Calculated properties

CoNiSi4 [Pmmn], (100) surface, 7.5 Å film; MACE-MPA-0 (machine-learned potential); surface energy 1.40 J/m2